DFT results

MgMnCrS$_{4}$ (No. 15); r2SCAN meta-GGA; Mn quadrupolar coupling constant C$_{Q}$ (absolute value): 12.1 MHz; highest pure quadrupole resonance frequency of manganese: 3.57 MHz; electric field gradient V$_{zz}$ at Cr: 1.14 ×10²¹ V/m²; η of the EFG at Cr: 0.45; Cr quadrupolar coupling constant C$_{Q}$ (absolute value): 4.13 MHz; highest pure quadrupole resonance frequency of chromium: 2.13 MHz
Ta$_{2}$Mn$_{3}$Ru (No. 194); r2SCAN meta-GGA; Mn quadrupolar coupling constant C$_{Q}$ (absolute value): 10.5 MHz; highest pure quadrupole resonance frequency of manganese: 2.99 MHz; electric field gradient V$_{zz}$ at Ru: -1.44 ×10²¹ V/m²; η of the EFG at Ru: 0.17; Ru quadrupolar coupling constant C$_{Q}$ (absolute value): 16.0 MHz; highest pure quadrupole resonance frequency of ruthenium: 4.76 MHz
HfZrCu6 (Pmm2); r2SCAN meta-GGA; Zr quadrupolar coupling constant C$_{Q}$ (absolute value): 22.2 MHz; highest pure quadrupole resonance frequency of zirconium: 6.24 MHz
Co$_{2}$NiRh$_{5}$ (No. 139); r2SCAN meta-GGA; Ni quadrupolar coupling constant C$_{Q}$ (absolute value): 3.51 MHz; highest pure quadrupole resonance frequency of nickel: 1.75 MHz
La$_{5}$CoAu$_{2}$N (No. 36); r2SCAN meta-GGA; N quadrupolar coupling constant C$_{Q}$ (absolute value): 0.473 MHz; highest pure quadrupole resonance frequency of nitrogen: 0.422 MHz
C$_{14}$H$_{16}$MnN$_{2}$O$_{6}$ (No. 14); r²SCAN+rVV10; Mn quadrupolar coupling constant C$_{Q}$ (absolute value): 16.5 MHz; highest pure quadrupole resonance frequency of manganese: 4.82 MHz
Zr4VNi4P4 (I4/m); r2SCAN meta-GGA; V quadrupolar coupling constant C$_{Q}$ (absolute value): 2.54 MHz; highest pure quadrupole resonance frequency of vanadium: 0.544 MHz; electric field gradient V$_{zz}$ at Ni: 3.06 ×10²¹ V/m²; η of the EFG at Ni: 0.05; Ni quadrupolar coupling constant C$_{Q}$ (absolute value): 12.0 MHz; highest pure quadrupole resonance frequency of nickel: 6.00 MHz
Na$_{3}$Sc$_{3}$TiS$_{8}$ (No. 166); r2SCAN meta-GGA; Sc quadrupolar coupling constant C$_{Q}$ (absolute value): 2.34 MHz; highest pure quadrupole resonance frequency of scandium: 0.488 MHz; electric field gradient V$_{zz}$ at Ti: -0.071 ×10²¹ V/m²; η of the EFG at Ti: 0.00; Ti quadrupolar coupling constant C$_{Q}$ (absolute value): 0.423 MHz; highest pure quadrupole resonance frequency of titanium: 0.091 MHz
Ca$_{2}$NiTeO$_{6}$ (No. 14); r²SCAN+U; Ni quadrupolar coupling constant C$_{Q}$ (absolute value): 3.05 MHz; highest pure quadrupole resonance frequency of nickel: 1.57 MHz; electric field gradient V$_{zz}$ at Te: -1.16 ×10²¹ V/m²; η of the EFG at Te: 0.54
La$_{3}$ZnGe (No. 2); r2SCAN meta-GGA; Ge quadrupolar coupling constant C$_{Q}$ (absolute value): 13.9 MHz; highest pure quadrupole resonance frequency of germanium: 2.30 MHz
BaCuInSn$_{2}$ (No. 44); r2SCAN meta-GGA; Cu quadrupolar coupling constant C$_{Q}$ (absolute value): 2.70 MHz; highest pure quadrupole resonance frequency of copper: 1.55 MHz; electric field gradient V$_{zz}$ at In: 9.06 ×10²¹ V/m²; η of the EFG at In: 0.58; In quadrupolar coupling constant C$_{Q}$ (absolute value): 169 MHz; highest pure quadrupole resonance frequency of indium: 27.4 MHz
BaZnO$_{2}$ (barium zincate) (No. 63); r2SCAN meta-GGA; Zn quadrupolar coupling constant C$_{Q}$ (absolute value): 5.11 MHz; highest pure quadrupole resonance frequency of zinc: 1.47 MHz